[a dielectric-dependent hybrid + spin-orbit coupling] LaScO₃/NaₓAg₁₋ₓNbO₃ (x = 0.5) heterostructure grown on KNbO₃(001): valence band offset Ev(LaScO₃) − Ev(Na₀.₅Ag₀.₅NbO₃) = -0.532 eV, theoretical band gap of LaScO₃ = 6.197 eV, theoretical band gap of Na₀.₅Ag₀.₅NbO₃ = 2.596 eV
[HSE06 + spin-orbit coupling] In0.5Ga0.5As0.75P0.25/Zn0.125Cd0.875S on MgS0.625Se0.375(110): valence band offset Ev(In₀.₅Ga₀.₅As₀.₇₅P₀.₂₅) − Ev(Zn₀.₁₂₅Cd₀.₈₇₅S) = 1.380 eV, theoretical band gap of In₀.₅Ga₀.₅As₀.₇₅P₀.₂₅ = 1.005 eV, theoretical band gap of Zn₀.₁₂₅Cd₀.₈₇₅S = 2.191 eV
[HSE06 + spin-orbit coupling] InₓAl₁₋ₓN (x = 0.0625)/AlₓGa₁₋ₓN (x = 0.5) heterostructure grown on AlN(0001) (remark: this method failed a lab check: barrier for holes): valence band offset Ev(In₀.₀₆₂₅Al₀.₉₃₇₅N) − Ev(Al₀.₅Ga₀.₅N) = -0.262 eV
[HSE06 + spin-orbit coupling] In₀.₀₆₂₅Al₀.₅Ga₀.₄₃₇₅N/GaN heterostructure grown on GaN(101̄0) (remark: this method failed a lab check: barrier for holes): valence band offset Ev(In₀.₀₆₂₅Al₀.₅Ga₀.₄₃₇₅N) − Ev(GaN) = -0.150 eV
[a dielectric-dependent hybrid + spin-orbit coupling] β-(AlₓGa₁₋ₓ)₂O₃ (x = 0.375)/β-AlGaO₃ heterostructure grown on β-Al₀.₇₅Ga₁.₂₅O₃(2̄01) (remark: this method failed a lab check: barrier for holes): valence band offset Ev(β-Al₀.₇₅Ga₁.₂₅O₃) − Ev(β-AlGaO₃) = 0.067 eV
[a dielectric-dependent hybrid + spin-orbit coupling] LaₓBi₁₋ₓInO₃ (x = 0.5)/KTaO₃ heterostructure grown on KTaO₃(001): valence band offset Ev(La₀.₅Bi₀.₅InO₃) − Ev(KTaO₃) = 0.841 eV, theoretical band gap of La₀.₅Bi₀.₅InO₃ = 4.017 eV, theoretical band gap of KTaO₃ = 3.775 eV
[HSE06 + spin-orbit coupling] ZnS₁₋ₓTeₓ (x = 0.5625)/Al₀.₈₇₅Ga₀.₁₂₅P₀.₅₆₂₅Sb₀.₄₃₇₅ heterostructure grown on InP(110): valence band offset Ev(ZnS₀.₄₃₇₅Te₀.₅₆₂₅) − Ev(Al₀.₈₇₅Ga₀.₁₂₅P₀.₅₆₂₅Sb₀.₄₃₇₅) = -0.427 eV, theoretical band gap of ZnS₀.₄₃₇₅Te₀.₅₆₂₅ = 1.800 eV, theoretical band gap of Al₀.₈₇₅Ga₀.₁₂₅P₀.₅₆₂₅Sb₀.₄₃₇₅ = 1.373 eV
[a dielectric-dependent hybrid + spin-orbit coupling] β-AlGaO3/β-Al0.75Ga1.25O3 on β-Ga2O3(010) (remark: this method failed a lab check: barrier for holes): valence band offset Ev(β-AlGaO₃) − Ev(β-Al₀.₇₅Ga₁.₂₅O₃) = -0.017 eV
[a dielectric-dependent hybrid + spin-orbit coupling] CaHf0.5Ti0.5O3/SrGeO3 on SrTiO3(001): valence band offset Ev(CaHf₀.₅Ti₀.₅O₃) − Ev(SrGeO₃) = -0.204 eV, theoretical band gap of CaHf₀.₅Ti₀.₅O₃ = 4.915 eV, theoretical band gap of SrGeO₃ = 2.206 eV
[HSE06 + spin-orbit coupling] InAs/In₀.₁₈₇₅Al₀.₀₆₂₅Ga₀.₇₅As₀.₃₇₅Sb₀.₆₂₅ heterostructure grown on InAs(001): valence band offset Ev(InAs) − Ev(In₀.₁₈₇₅Al₀.₀₆₂₅Ga₀.₇₅As₀.₃₇₅Sb₀.₆₂₅) = -0.437 eV, theoretical band gap of InAs = 0.300 eV
[a dielectric-dependent hybrid + spin-orbit coupling] AgNbO₃/Ba₀.₅Ca₀.₅Hf₀.₇₅Ge₀.₂₅O₃ heterostructure grown on Ba₀.₅Ca₀.₅Hf₀.₇₅Ge₀.₂₅O₃(001): valence band offset Ev(AgNbO₃) − Ev(Ba₀.₅Ca₀.₅Hf₀.₇₅Ge₀.₂₅O₃) = 1.088 eV, theoretical band gap of AgNbO₃ = 2.225 eV, theoretical band gap of Ba₀.₅Ca₀.₅Hf₀.₇₅Ge₀.₂₅O₃ = 6.196 eV
[a dielectric-dependent hybrid + spin-orbit coupling] SrSnO₃/KTaO₃ heterostructure grown on KTaO₃(001): valence band offset Ev(SrSnO₃) − Ev(KTaO₃) = -0.433 eV, theoretical band gap of SrSnO₃ = 4.530 eV, theoretical band gap of KTaO₃ = 3.775 eV
[a dielectric-dependent hybrid + spin-orbit coupling] KNbO₃/CaZrO₃ heterostructure grown on CaZrO₃(001): valence band offset Ev(KNbO₃) − Ev(CaZrO₃) = 0.548 eV, theoretical band gap of KNbO₃ = 2.868 eV, theoretical band gap of CaZrO₃ = 6.155 eV
[a dielectric-dependent hybrid + spin-orbit coupling] K₀.₅Ag₀.₅Ta₀.₅Nb₀.₅O₃/KNbO₃ heterostructure grown on KNbO₃(001): valence band offset Ev(K₀.₅Ag₀.₅Ta₀.₅Nb₀.₅O₃) − Ev(KNbO₃) = 0.159 eV, theoretical band gap of K₀.₅Ag₀.₅Ta₀.₅Nb₀.₅O₃ = 3.100 eV, theoretical band gap of KNbO₃ = 2.889 eV
[HSE06 + spin-orbit coupling] InₓAl₁₋ₓAs (x = 0.125)/Ge heterostructure grown on Ge(110): valence band offset Ev(In₀.₁₂₅Al₀.₈₇₅As) − Ev(Ge) = -1.058 eV, theoretical band gap of In₀.₁₂₅Al₀.₈₇₅As = 1.811 eV, theoretical band gap of Ge = 0.716 eV
[a dielectric-dependent hybrid + spin-orbit coupling] PbSnO₃/SrₓPb₁₋ₓHfO₃ (x = 0.5) heterostructure grown on PbSnO₃(001): valence band offset Ev(PbSnO₃) − Ev(Sr₀.₅Pb₀.₅HfO₃) = -0.257 eV, theoretical band gap of PbSnO₃ = 3.003 eV, theoretical band gap of Sr₀.₅Pb₀.₅HfO₃ = 4.212 eV
[a dielectric-dependent hybrid + spin-orbit coupling] BaHfₓTi₁₋ₓO₃ (x = 0.75)/BaSnO₃ heterostructure grown on BaHf₀.₇₅Ti₀.₂₅O₃(001): valence band offset Ev(BaHf₀.₇₅Ti₀.₂₅O₃) − Ev(BaSnO₃) = 0.266 eV, theoretical band gap of BaHf₀.₇₅Ti₀.₂₅O₃ = 4.409 eV, theoretical band gap of BaSnO₃ = 3.028 eV
[HSE06 + spin-orbit coupling] Al0.625Ga0.375N/In0.0625Al0.9375N on In0.0625Al0.9375N(0001) (remark: this method failed a lab check: barrier for holes): valence band offset Ev(Al₀.₆₂₅Ga₀.₃₇₅N) − Ev(In₀.₀₆₂₅Al₀.₉₃₇₅N) = 0.128 eV
[a dielectric-dependent hybrid + spin-orbit coupling] KNbO₃/SrZrO₃ heterostructure grown on KTaO₃(001): valence band offset Ev(KNbO₃) − Ev(SrZrO₃) = 0.414 eV, theoretical band gap of KNbO₃ = 2.902 eV, theoretical band gap of SrZrO₃ = 5.897 eV
[HSE06 + spin-orbit coupling] AlₓGa₁₋ₓN (x = 0.9375)/AlₓGa₁₋ₓN (x = 0.625) heterostructure grown on GaN(0001) (remark: this method failed a lab check: barrier for holes): valence band offset Ev(Al₀.₉₃₇₅Ga₀.₀₆₂₅N) − Ev(Al₀.₆₂₅Ga₀.₃₇₅N) = -0.141 eV
[a dielectric-dependent hybrid + spin-orbit coupling] CaTiO₃/SrₓPb₁₋ₓTiO₃ (x = 0.5) heterostructure grown on NaTaO₃(001): valence band offset Ev(CaTiO₃) − Ev(Sr₀.₅Pb₀.₅TiO₃) = -1.144 eV, theoretical band gap of CaTiO₃ = 3.868 eV, theoretical band gap of Sr₀.₅Pb₀.₅TiO₃ = 2.468 eV
[HSE06 + spin-orbit coupling] ZnO/MgₓZn₁₋ₓO (x = 0.1875) heterostructure grown on ZnO(0001) (remark: this method failed a lab check: barrier for holes): valence band offset Ev(ZnO) − Ev(Mg₀.₁₈₇₅Zn₀.₈₁₂₅O) = 0.141 eV
[HSE06 + spin-orbit coupling] GaN/AlₓGa₁₋ₓN (x = 0.625) heterostructure grown on GaN(0001) (remark: this method failed a lab check: barrier for holes): valence band offset Ev(GaN) − Ev(Al₀.₆₂₅Ga₀.₃₇₅N) = 0.369 eV
[HSE06 + spin-orbit coupling] AlₓGa₁₋ₓN (x = 0.5)/AlₓGa₁₋ₓN (x = 0.25) heterostructure grown on Al₀.₅Ga₀.₅N(0001) (remark: this method failed a lab check: barrier for holes): valence band offset Ev(Al₀.₅Ga₀.₅N) − Ev(Al₀.₂₅Ga₀.₇₅N) = -0.194 eV